Computed values

MS2 run on anti-La2O3-type Mg3Sb2, biaxially strained by -0.5% in the (11-20) plane finished: energy relative to the unstrained structure = 0.322 meV atom⁻¹, mean in-plane normal stress in the tension-positive convention = -0.390 GPa
PET-OMAD-S (machine-learned potential) run on GaAl3O6 (space group R3), -1% uniaxial strain along [11-20] finished: energy relative to the unstrained structure = 0.997 meV atom⁻¹, axial stress under uniaxial loading (tensile positive) = -3.609 GPa
RPBE run on Na6PBi (space group P-6m2, hexagonal), (0001) biaxial strain, ε∥ = +2.25%, ε⊥ = 0 finished: energy relative to the unstrained structure = 4.219 meV atom⁻¹, mean in-plane normal stress in the tension-positive convention = 1.000 GPa
DFT-PBEsol run on BST50 (space group Fm-3m, cubic), +1.5% uniaxial deformation along [111] finished: energy relative to the unstrained structure = 2.483 meV atom⁻¹, axial stress under uniaxial loading (tensile positive) = 4.332 GPa
SevenNet-l3i5 (machine-learned potential) run on MoSi2-type Hf2Cu (space group I4/mmm, tetragonal), biaxially strained by +1.6% in the (001) plane finished: energy relative to the unstrained structure = 3.517 meV atom⁻¹, mean in-plane normal stress in the tension-positive convention = 1.837 GPa
DFT-PBE run on Al4PAs3 (space group Pmm2, orthorhombic), biaxially strained by +3% in the (001) plane finished: energy relative to the unstrained structure = 13.39 meV atom⁻¹, mean in-plane normal stress in the tension-positive convention = 3.036 GPa
SevenNet-0+D3(BJ) (machine-learned potential) run on GeSi5N8 (space group R-3m, rhombohedral), biaxially strained by +0.8% in the (0001) plane finished: energy relative to the unstrained structure = 2.754 meV atom⁻¹, mean in-plane normal stress in the tension-positive convention = 6.288 GPa
DFT-PBEsol run on strontium titanate (space group P4/mbm, tetragonal), (110) biaxial strain, ε∥ = +1.6%, ε⊥ = 0 finished: energy relative to the unstrained structure = 7.599 meV atom⁻¹, mean in-plane normal stress in the tension-positive convention = 6.564 GPa
DFT-PBEsol run on dicesium trisulfide (space group Cmc2_1, orthorhombic), biaxially strained by +1% in the (010) plane finished: energy relative to the unstrained structure = 0.130 meV atom⁻¹, mean in-plane normal stress in the tension-positive convention = 0.153 GPa
SCAN run on bismuth telluride, 2D slab, +1% in-plane biaxial strain finished: energy relative to the unstrained structure = 1.130 meV atom⁻¹, mean normal membrane stress (tension positive) = 0.725 N/m
PET-OMat-S (machine-learned potential) run on NiAl (space group R-3m), +1.6% biaxial strain in the (0001) plane, other dimensions held finished: energy relative to the unstrained structure = 5.581 meV atom⁻¹, mean in-plane normal stress in the tension-positive convention = 4.309 GPa
DFT-PBEsol run on Fe-Pt-Ni compound Fe5Pt3Ni2 (space group P4/mmm, tetragonal), biaxially strained by -3% in the (100) plane (remark: doubtful) finished: energy relative to the unstrained structure = 33.60 meV atom⁻¹
MACE-MPA-0 (machine-learned potential) run on In4SbAs3 (space group P-43m), +3.38% shear strain between [110] and [001] finished: energy relative to the unstrained structure = 3.073 meV atom⁻¹, shear stress τ = 0.932 GPa
rigid-ion Morse (force field) run on Ba2ZrTiO6 (space group P4mm), -1% uniaxial strain along [100] (remark: doubtful) finished: energy relative to the unstrained structure = 1.142 meV atom⁻¹, axial stress under uniaxial loading (tensile positive) = -2.674 GPa
PET-MAD-S 1.6+D3(BJ) (machine-learned potential) run on H3TeCCl3 (space group P21/c), +1% uniaxial strain along [010] finished: energy relative to the unstrained structure = 0.057 meV atom⁻¹, axial stress under uniaxial loading (tensile positive) = 0.075 GPa
Tersoff (force field) run on SiGe (space group R-3m, rhombohedral), biaxially strained by -1.5% in the (11-20) plane finished: energy relative to the unstrained structure = 5.875 meV atom⁻¹, mean in-plane normal stress in the tension-positive convention = -3.017 GPa
DFT-PBEsol run on magnesium cadmium zinc oxide MgCdZn4O6 (space group P2/m, monoclinic), biaxially strained by +1.6% in the (001) plane finished: energy relative to the unstrained structure = 4.560 meV atom⁻¹, mean in-plane normal stress in the tension-positive convention = 4.569 GPa
DFT-PBEsol run on Si3Ge3N8 (space group Cc, monoclinic), [001]–[010] shear strain: +5.4% finished: energy relative to the unstrained structure = 11.03 meV atom⁻¹, shear stress τ = 5.706 GPa
DFT (r2SCAN) run on barium cadmium bismuth fluoride BaCdBiF (space group P4/nmm, tetragonal), +2% uniaxial deformation along [001] finished: energy relative to the unstrained structure = 0.964 meV atom⁻¹, axial stress under uniaxial loading (tensile positive) = 0.574 GPa
DFT-PBEsol run on c-sodium thioantimonate, +2% uniaxial deformation along [111] finished: energy relative to the unstrained structure = 0.090 meV atom⁻¹, axial stress under uniaxial loading (tensile positive) = 0.061 GPa
DFT (LDA) run on indium aluminum nitride InAlN2 (space group P3m1, trigonal), biaxially strained by -2% in the (0001) plane finished: energy relative to the unstrained structure = 10.77 meV atom⁻¹, mean in-plane normal stress in the tension-positive convention = -7.025 GPa
DFT-PBEsol run on titanium orthosilicate (space group Cmmm, orthorhombic), biaxially strained by +1.5% in the (001) plane finished: energy relative to the unstrained structure = 5.158 meV atom⁻¹, mean in-plane normal stress in the tension-positive convention = 6.280 GPa
CHGNet 0.3.0 (machine-learned potential) run on InGa2N3 (space group I-4m2), -2% biaxial strain in the (001) plane finished: energy relative to the unstrained structure = 3.843 meV atom⁻¹, mean in-plane normal stress in the tension-positive convention = -2.448 GPa
PET-MAD-S 1.6 (machine-learned potential) run on CuGaW2O8 (space group C2/c), -1% biaxial strain in the (100) plane finished: energy relative to the unstrained structure = 1.630 meV atom⁻¹, mean in-plane normal stress in the tension-positive convention = -2.458 GPa
PET-OMat-S+D3(BJ) (machine-learned potential) run on Pb3ZrTi2O9 (space group Pmm2), +3% biaxial strain in the (100) plane finished: energy relative to the unstrained structure = 10.98 meV atom⁻¹, mean in-plane normal stress in the tension-positive convention = 3.977 GPa
DFT-PBE run on strontium zirconate (space group Imma, orthorhombic), (001) biaxial strain, ε∥ = -2.4%, ε⊥ = 0 finished: energy relative to the unstrained structure = 18.26 meV atom⁻¹, mean in-plane normal stress in the tension-positive convention = -8.826 GPa
PET-OMat-S (machine-learned potential) run on PZT 50/50 (space group I4/m, tetragonal), biaxially strained by -0.8% in the (001) plane finished: energy relative to the unstrained structure = 1.411 meV atom⁻¹, mean in-plane normal stress in the tension-positive convention = -2.118 GPa
Tersoff (force field) run on GeSi3 (space group P2/m), +0.5% uniaxial strain along [100] finished: energy relative to the unstrained structure = 0.264 meV atom⁻¹, axial stress under uniaxial loading (tensile positive) = 0.821 GPa
PET-MAD-S 1.6 (machine-learned potential) run on niobium vanadium oxide NbVO5 (space group Cm, monoclinic), biaxially strained by -3.6% in the (001) plane finished: energy relative to the unstrained structure = 28.26 meV atom⁻¹, mean in-plane normal stress in the tension-positive convention = -8.689 GPa
MACE-MPA-0 (machine-learned potential) run on HfTi3Si4 (space group Pm), -2% biaxial strain in the (001) plane finished: energy relative to the unstrained structure = 9.781 meV atom⁻¹, mean in-plane normal stress in the tension-positive convention = -5.131 GPa
PET-OMat-S (machine-learned potential) run on GaAlNAs (space group P3m1), -1.5% uniaxial strain along [0001] finished: energy relative to the unstrained structure = 1.887 meV atom⁻¹, axial stress under uniaxial loading (tensile positive) = -2.483 GPa
DFT-PBE run on NbAsO5 (space group P4/nmm), -2% uniaxial strain along [110] finished: energy relative to the unstrained structure = 2.280 meV atom⁻¹, axial stress under uniaxial loading (tensile positive) = -2.553 GPa